Computed values

r²SCAN-D4/SMD//B3LYP-D4 run on aqueous SiF3-NHSi(CH3)3 + H3PO4 reaction (Si–N cleavage, SiCN cluster model), 3 additional explicit water molecules, 1 M etchant, associative mechanism (remark: this method missed its lab check; the change with temperature is unreliable; rough, as its top isn't a saddle; ωB97M-V's Si-N barriers are far below those from measured etch rates) finished: log10 of the pseudo-first-order Eyring rate constant per bond in s⁻¹ at 80 °C and 1 mol/L etchant = 3.8, log10 of the pseudo-first-order Eyring rate constant per bond in s⁻¹ at 160 °C and 1 mol/L etchant = 5.6
harmonic transition-state theory on r²SCAN+rVV10//rev-vdW-DF2 run on the reaction CH3CH2I* → CH2CH2I* + H* on Mo(110) precovered with 3.6 PF3 per nm², 1.12 nm² cell (remark: the same calculation in rev-vdW-DF2 missed its lab check on clean surfaces' barriers; the saddle is mainly another motion than the bond's breaking; further bonds break past the saddle) finished: 200 °C forward rate constant, log10(k/s⁻¹) = 11.1, 300 °C forward rate constant, log10(k/s⁻¹) = 11.3, 400 °C forward rate constant, log10(k/s⁻¹) = 11.4, log10 of the reverse rate coefficient in s⁻¹ per surface site at 300 °C, for unit coverages of the reacting species = 5.4